fluorine interstitial close to the amorphous Al2O3/amorphous InGaZnO4 interface, d = 6.3 Å into a-InGaZnO4 (interface 2), coordination 2 In for charge +1 and 2 In + 1 Zn for charge -1
functional: HSE06
remark: one site in one model; a metastable level; involves a charge at which the stack's own anions bond to each other; this method missed its lab check; includes rebonding
offset ΔQ of the potential energy minima in the configuration coordinate diagram, +1/0: 6.3 amu^½ Å

4H-carborundum (space group #186), complex of an interstitial N atom and Ti at the Si position, 4H polytype, charge 0, spin 1/2, on the quasi-cubic site of Si, about Cs symmetry, nucleus: C with 4 Si at 1.85 to 1.90 Å, 3.93 Å from the atom with the most spin, mean of 2 alike
functional: HSE06
isotropic ¹³C hyperfine coupling constant: 12.7 MHz
¹³C anisotropic hyperfine parameter b (A∥ = a + 2b): 2.67 MHz
net spin within the atom's Voronoi cell: 0.024 electrons
spin-up minus spin-down s occupation in the atom's PAW sphere: 0.002 electrons
integrated p spin density inside the atomic PAW sphere: 0.013 electrons

SiH2(NHtBu)2 adsorbed on bare Pt(111), adsorbed as the whole molecule, 0.60 per square nanometre
functional: r²SCAN+rVV10
remark: at best metastable, as a reacted form is lower in r2SCAN+rVV10
net atoms-in-molecules (Bader) charge on the adsorbate: 0.16 e
Φ(with adsorbate) − Φ(without adsorbate): -0.61 eV

fluorinated α-Al2O3(0001), θ(F) = 15.3 nm⁻², ligand transfer F* + AlCl(CH3)2 → CH3* + AlFCl(CH3), which hands CH3 to a top Al atom (originally bonded to 3 O and 3 F; already with 2 CH3 in place of as many F), lateral cell area of 1.37 nm²
functional: HSE06-D3(BJ)//r²SCAN+rVV10
remark: not checked against measurements; a surface atom is also pulled from its site; other bonds change too
E_rxn, isolated reactants to isolated products: 1.69 eV
energy change from the separated reactants to the products as adsorbed, desorption not included: 0.44 eV
product desorption energy: 1.25 eV

α-AlF3(01-12) with a single AlF3 ad-unit, ligand transfer F* + Sn(acac)2 → acac* + SnF(acac), which hands acac to the added Al atom (originally bonded to 5 F), lateral cell area of 1.92 nm²
functional: rev-vdW-DF2//r²SCAN+rVV10
remark: not checked against measurements; the product has a lower form
ΔE_rxn from the most strongly bound state found to the separated products: 2.33 eV

B-Nb2O5 (space group C2/c), In on Nb's site
functional: HSE06
remark: the host's gap is unsure
transition level (0/−2) above E_v: 1.30 eV
transition level (0/−2) below E_c: 2.78 eV

amorphous indium-gallium oxide (1:2 In:Ga), O atom (bonded to 1 In and 2 Ga; 2.97 Å from the defect) at an O vacancy holding two H (charge 0; as two H on metals; the missing O was bonded to 2 In and 1 Ga; nearest metals Ga at 1.9 Å, Ga at 2.7 Å, In at 2.9 Å, Ga at 3.2 Å and In at 3.3 Å)
functional: r2SCAN
remark: such values missed their lab check; a learned potential made the glass
NQCC C_Q for ¹⁷O: 4.12 MHz
asymmetry η_Q of the quadrupole coupling tensor: 0.43

reaction Hf(CH3O)(MeCp)2(CH3)* + H* → Hf(MeCp)2(CH3)* + CH3OH* on Hf/N-terminated HfN(100)
functional: rev-vdW-DF2
remark: this method puts whole depositions too far uphill
reaction energy relative to isolated adsorbed species, without coadsorbate interactions: 1.60 eV

F_1 on Ni(100)
functional: RPBE
remark: not checked against measurements
energy change on adsorbing an isolated atom on the surface (negative if bound): -3.903 eV

Ni3Si (space group Pm-3m), cleavage on the (111) plane, L12 structure, cut between atomic planes 2.00 Å apart, with Ni and Si outermost on both sides
functional: r2SCAN
remark: not checked against measurements; r2SCAN probably overstates the clean faces' magnetism
Griffith work of fracture after relaxation in a 1×1 in-plane cell (both fracture surfaces together): 4.29 J/m^2
ideal work of separation W_sep to create two unrelaxed surfaces: 4.31 J/m^2
σ_max of the rigid traction–separation curve: 33.2 GPa
displacement jump at peak traction: 0.45 Å
unrelaxed work of separation per bond broken: 0.47 eV

amorphous indium-zinc oxide (1:5 In:Zn), Zn atom (neighbours O at 1.89 and 1.98 Å; H at 1.66 and 1.80 Å; nearest metal Zn at 2.72 Å; 1.66 Å from the defect) at an O vacancy holding two H (charge 0; as two H on metals; the missing O was bonded to 4 Zn; nearest metals Zn at 1.7 Å, Zn at 2.0 Å, Zn at 2.1 Å, Zn at 2.6 Å and In at 3.1 Å)
functional: LAK ΔSCF on r²SCAN geometries
remark: not checked against measurements; a learned potential made the glass
Zn 2p chemical shift in binding energy, referenced to the average of all Zn sites in the defect-free film: 0.55 eV

amorphous indium-gallium oxide (1:5 In:Ga), O atom (bonded to 3 Ga; 2.91 Å from the defect) at an O vacancy holding one H (charge -1; as H on metal; the missing O was bonded to 1 In and 2 Ga; nearest metals Ga at 1.3 Å, Ga at 1.8 Å, In at 2.4 Å, Ga at 3.1 Å and Ga at 3.6 Å)
functional: r2SCAN
remark: such values missed their lab check; a learned potential made the glass; the structure isn't a minimum in HSE06; it may ionize in a larger cell; metals trap two of the electrons, and in HSE06 such forms are almost never as stable as charge +1
NQCC C_Q for ¹⁷O: 5.74 MHz
asymmetry η_Q of the quadrupole coupling tensor: 0.29

hydroxylated α-cristobalite SiO2(101) (single silanols, 4.9 OH/nm²), band of the torsion of OH bonded to Mo (mixed with the bend of OH bonded to Mo; the higher in wavenumber of 2 such; one mode per cell) at the reacting site after the step O-MoCl3(OH)* + H2O → O-MoCl2(OH)2* + HCl (earlier: MoCl5 binds at O-H and loses Cl as HCl, then H2O replaces the grafted group's Cl with OH, releasing HCl), lateral cell size 1.6 nm²
functional: r²SCAN+rVV10
remark: not checked against measurements; the product may have lower forms; less sure, as it couples to atoms that were held
IR intensity per cell with the field normal to the surface: 65 km/mol

MgSe2Zn (space group #115), Ge at the Mg position, ordered compound, μ_i set to the pure elements
functional: r²SCAN+rVV10 with HSE06 band edges
remark: not checked against measurements
defect formation energy E^f for a mid-gap Fermi level: 3.43 eV
q minimizing the formation energy E_f(q) at E_F = E_g/2 above the VBM: 1 e

initial complex of RuF5 with GeH4 on the gas-phase ligand-exchange pathway to RuHF4 + GeH3F, quartet electronic state
functional: r²SCAN-D4//ωB97X-D3(BJ)
remark: not checked against measurements
enthalpy relative to the separated reactants at 298 K: -77.7 kJ/mol

gaseous TiCl3(dmp), name: trichloro(3-dimethylaminopropyl)titanium
functional: ωB97M-V//ωB97X-D3(BJ)
Ti-centred 3d character of the orbital holding the additional electron in the structurally relaxed anion: 80 %
Cl-centred 3p character of the orbital holding the additional electron in the structurally relaxed anion: 12 %
proportion of the added electron's orbital lying outside the occupied shells of the free atoms at the optimized anion geometry: 7 %
root-mean-square orbital radius r_rms of the excess electron (relaxed anion): 1.3 Å

wurtzite AlN (space group P63mc), Be on Al's site next to C on N's site, charge -1, spin 1/2, about C3v symmetry, nucleus: N with 4 Al at 1.88 to 1.93 Å, 3.02 Å from the atom with the most spin, mean of 3 alike
functional: HSE06
¹⁴N principal hyperfine coupling constant (smallest in magnitude): 4.40 MHz
¹⁴N A-tensor eigenvalue of intermediate magnitude: 4.45 MHz
¹⁴N hyperfine A-tensor eigenvalue with the largest absolute value: 9.50 MHz
core polarisation term of the ¹⁴N isotropic HFCC: -1.50 MHz

SrTiO3 in the cubic Pm-3m structure with 6.25% of the Ti atoms replaced by Ta (1.0×10²¹ cm⁻³), neutral dopants in a periodic supercell, undoped r2SCAN lattice parameters, without SOC
functional: HSE06 on r²SCAN geometries
remark: not checked against measurements; forms that distort the whole host were lower
shift of the valence band maximum on doping, referenced to the host atomic cores: -0.078 eV
valence-band-edge spectral weight after doping: 99 %
VBM weight on Ta: 0.0 %
energy shift of the bottom of the conduction band on doping, with the cores of the host atoms lined up: 0.012 eV
unfolded spectral weight of the conduction band minimum: 99 %
Ta-projected weight of the conduction-band edge: 3.7 %

beta-gallium sesquioxide (space group #12), complex of Ge at the Ga position and Al at the Ga position, +1 charge state, on two gallium sites, the first with 6 oxygen neighbors at 1.94–2.07 Å, the second with 4 at 1.84–1.87 Å
functional: r2SCAN
remark: such values missed their lab check
O 1s E_B(defective) − E_B(pristine) in the initial-state picture for an atom 3.1 Å from the defect centre: 0.78 eV
O 1s E_B(defective) − E_B(pristine) in the initial-state picture for an atom 3.6 Å from the defect centre: 0.20 eV

Al6Re (space group #63), 0.2 atomic percent excess aluminum
functional: r²SCAN + dilute-defect thermodynamics
remark: this method missed its lab check on diffusion in compounds; a lower path may exist
Q_eff (Re interstitial, ∥ c, 300 °C), formation plus migration: 5.48 eV

SnS-type monolayer SiGeS2 with Si and S in the upper half and Ge and S in the lower half, whole-cell coherent switching, frozen lattice
functional: r²SCAN+rVV10
remark: not checked against measurements; the gap closes away from the polar form, so it's sensitive to the k-mesh
polarization switching barrier: 914.32 meV per 4-atom cell

HfO2 (polar orthorhombic Pca2₁) doped with Nd on 6.25% of the cation sublattice and charge-balanced by vacancies on 1.56% of O sites, in-plane lattice fixed to the polar phase's (111) plane at -2% biaxial strain, most stable orientation of this phase, one Hf30Nd2O63 special quasirandom structure
functional: r²SCAN+rVV10
mean atomic charge of Nd from Bader analysis: 2.21 e
mean atomic charge of Hf from Bader analysis: 2.72 e
mean atomic charge of O from Bader analysis: -1.36 e

Al(111) (clean surface), ordered monolayer of C6H6O (R-OH → RO* + ½ H2, R = phenyl), 3.63 × 10¹⁴ molecules/cm², 1 per cell
functional: BEEF-vdW on rev-vdW-DF2 geometries
remark: this kind of calculation missed its lab check; such changes were mostly too negative; a thicker slab binds a little more weakly
work function change upon coating: 0.54 eV

substitutionally Ce-doped MgZnO2 (Pmc21), Ce_Zn on 3.12% of the Zn sites, 6.6×10²⁰ cm⁻³, ordered alloy supercell, periodic charge-neutral doping, pristine r2SCAN lattice constants, SOC not included
functional: TASK on r²SCAN geometries
remark: the same calculation in HSE06 missed its lab check
ε_F − ε_v: 4.415 eV
increase in the optical gap ΔE_g,opt: 0.641 eV
optical m* for n-type carriers: 0.505 m₀
intraband plasma frequency: 1.34 eV

model 3 of a 4H-SiC slab with SiO2-covered polar surfaces, O atom (bonded to 2 Si at 1.64 to 1.66 Å with an angle of 135°; 2.6 Å from the defect's centre; 1.7 Å into the amorphous SiO2 from the interface at the C face (000-1) of 4H-SiC) at an O vacancy (charge 0; 1.7 Å into the amorphous SiO2 from the interface at the C face (000-1) of 4H-SiC) in a stack
functional: r²SCAN ΔSCF on HSE06 geometries
remark: atoms' shifts narrowly missed their lab check; one small model of the interface
E_B(O 1s, with defect) − E_B(O 1s, same atom without defect): -0.33 eV

Ni(dmap)2 adsorbed on Al/Ni-terminated NiAl(110) precovered with 1.8 dmap per nm², 1.64 nm² cell, dmap: 1-dimethylamino-2-propoxide
functional: rev-vdW-DF2
remark: this method missed its lab check on clean surfaces; the search may have missed a lower arrangement of the layer
E_ads (negative if bound): -0.74 eV

ScF3(100) at its fivefold site, reaction Sc* + 3 F* + H2O(g) → Sc vacancy + ScF2(OH)(g) + HF(g) at a top Sc atom (originally bonded to 5 F), lateral cell area of 1.62 nm²
functional: rev-vdW-DF2//r²SCAN+rVV10
remark: r2SCAN+rVV10 missed its lab check on which materials etch; includes a rearrangement of the surface; the vacancy's form may be peculiar to r2SCAN+rVV10
net reaction energy per atom removed: 5.63 eV

gaseous SiF2(OMe), name: difluoro(methoxo)silicon
functional: binary-encounter-Bethe (BEB) theory on G0W0 levels//ωB97X-D3(BJ)
remark: not checked against measurements
⟨σ_ion v⟩ for Maxwellian electrons at kT_e = 2 eV: 1.1e-16 m³/s
⟨σ_ion v⟩ for Maxwellian electrons at kT_e = 3 eV: 1e-15 m³/s
⟨σ_ion v⟩ for Maxwellian electrons at kT_e = 5 eV: 7.8e-15 m³/s
⟨σ_ion v⟩ for Maxwellian electrons at kT_e = 10 eV: 4.9e-14 m³/s

tetragonal rutile tin(IV) oxide, complex of F at the O position and Al at the Sn position, charge +1, spin 1/2, about Cs symmetry, nucleus: F with 2 Sn at 2.18 to 2.19 Å and 1 Al at 2.21 Å, part of the defect, 2.98 Å from the atom with the most spin
functional: HSE06
net spin within the atom's Voronoi cell: -0.001 electrons
integrated p spin density inside the atomic PAW sphere: -0.001 electrons

interstitial H in amorphous In-Sn-O with an In/Sn atomic ratio of 1/1
functional: HISS
remark: a learned potential made the glass; not checked against measurements
site-to-site spread (SD) of the lowest single-hop O–O proton transfer barrier, q = +1: 0.41 eV

amorphous In-Ga oxide (In:Ga = 2:1), In atom (neighbours O at 2.05, 2.11, 2.14, 2.22 and 2.23 Å; nearest metal In at 3.22 Å; 2.34 Å from the defect) at an O vacancy (charge +2; the missing O was bonded to 4 In; nearest metals In at 2.2 Å, In at 2.3 Å, In at 2.3 Å, In at 2.5 Å and In at 3.6 Å)
functional: r2SCAN
remark: such values missed their lab check, which had only other elements; a learned potential made the glass; the sign means little, as η is near 1
¹¹⁵In NMR quadrupolar coupling parameter C_Q: -296 MHz
asymmetry η_Q of the quadrupole coupling tensor: 0.97

Sb2Te3 (diantimony tritelluride), primary Te recoil, tetradymite structure, PKA bonded to 6 Sb, 140-atom supercell at 0 K, r2SCAN+rVV10 lattice constants, recoil direction [0.09 0.91 -1 -0.23], 41° off the nearest bond direction, impact parameter 0.9 Å to the Te atom 4.3 Å ahead, single trajectory at a PKA energy of 17.2 eV
functional: r²SCAN molecular dynamics
time of maximum E_pot: 285.5 fs
distance of the primary knock-on atom (PKA) from its initial position when the potential energy is highest: 4.46 Å
d_min(Sb–Sb) reached in the cell: 2.68 Å
minimum Sb–Te distance reached in the cell: 2.31 Å
d_min(Te–Te) reached in the cell: 2.28 Å